Formula & Case & Functional & Remark & Stable charge state at the VBM of 4H-SiC [e] & Defect charge state with the Fermi level at the conduction band edge of 4H-SiC [e] \\
\hline
O_C defect near the polar-face SiO$_{2}$/4H-SiC interface & depth 6.2 Å in 4H-SiC from interface 2, C-face (000$\bar{1}$) 4H-SiC/SiO$_{2}$, 4-fold Si-coordinated site & DFT-r2SCAN & one site in one model; shallow levels aren't counted & 2 & 0.00 \\